| Crystal | Symmetry | System | Theory | Remark | Result |
|---|---|---|---|---|---|
| the asymmetric 54.0° grain boundary (-2 -11 8)/(-4 -1 2) (Σ63) in fcc Ir | - | - | r2SCAN | not checked against measurements; a lower structure may exist | γGB 2 J m-2 |
| the gas-phase reaction [BH2(NEt2)]2 → 2 BH2(NEt2) | - | - | a collision-limit estimate on PBE0-D3(BJ) | not checked against measurements | upper-limit estimate of log10(k∞ / s⁻¹) at T = 200 °C 11.2; upper-limit estimate of log10(k∞ / s⁻¹) at T = 300 °C 12.9 |
| non-crystalline SiO2 with 4.1 F atoms per square nanometre | - | ligand transfer F* + BCl3 → Cl* + BFCl2, which hands Cl to a top Si atom (originally bonded to 3 O and 1 F), simulation cell with a 1.45 nm² cross-section parallel to the surface | r2SCAN+rVV10 | one patch of a glass that a learned potential made | product-state length of the new Cl-Si bond 2.01 Å |
| monoclinic ZrO2 | - | hydrogen at the oxygen position, 3-fold O site, q = +1, 1e20 cm⁻³ defects, no phonon-carrier scattering | r2SCAN + T-matrix and Boltzmann transport | this method missed its lab check on dopants that give free carriers; the defect's scattering is probably a little low; the host's anharmonic force constants fit less well than usual | mode-averaged phonon-defect scattering rate at 1.5 THz with only the interatomic force constants (IFCs) perturbed 0.63 ns⁻¹; mode-averaged phonon-defect scattering rate at 2 THz with only the interatomic force constants (IFCs) perturbed 2.0 ns⁻¹; mode-averaged phonon-defect scattering rate at 3 THz with only the interatomic force constants (IFCs) perturbed 15 ns⁻¹; mode-averaged phonon-defect scattering rate at 4 THz with only the interatomic force constants (IFCs) perturbed 37 ns⁻¹; mode-averaged phonon-defect scattering rate at 6 THz with only the interatomic force constants (IFCs) perturbed 68 ns⁻¹; mode-averaged phonon-defect scattering rate at 8 THz with only the interatomic force constants (IFCs) perturbed 84 ns⁻¹ |
| isolated neutral Li–Cd atom pair | - | lowest state found, E(AB) − E(A) − E(B) | scalar-relativistic Hartree-Fock | not checked against measurements | E_int at R = 0.8 Å 78.25 eV; E_int at R = 0.9 Å 50.61 eV; E_int at R = 1 Å 33.25 eV; E_int at R = 1.1 Å 22.49 eV; E_int at R = 1.2 Å 15.70 eV; E_int at R = 1.3 Å 11.29 eV |
| single F-for-O substitution in a low-density model of amorphous InGaZnO4 at 4.75 g/cm³ | - | O site originally coordinated by three Zn at 1.95, 2.00 and 2.05 Å and one In at 2.06 Å | HSE06 | a learned potential made the glass; not checked against measurements; one site in one model | reaction energy for filling the oxygen vacancy with ½F2 (charge state 0 → +1, Fermi level at the CBM, negative if favorable) -4.32 eV; reaction energy for filling the oxygen vacancy with ½F2 (charge state +2 → +1, Fermi level at the CBM, negative if favorable) -4.66 eV |
| initially clean TiN(100) with 2.8 Cl atoms added per nm² | - | recoil ejection of Cl from the surface, PKA: outermost Cl with 1 Cl–Ti bond to the surface, direction: outward normal, cell: 0.71 nm², temperature: 0 K | RPBE on r2SCAN geometries | not checked against measurements | E_removal (neutral Cl to infinite separation, unrelaxed) 3.97 eV |
| monoclinic HfO2 | P2_1/c, monoclinic | lanthanum at the hafnium position, charge +2, spin 3/2, about C1 symmetry, nucleus: O with 3 Hf at 2.09 to 2.24 Å and 1 O at 2.31 Å, 5.25 Å from the atom with the most spin | HSE06 | a lower, rearranged state exists | net p-electron spin within the atom's projector augmented-wave sphere 0.352 electrons |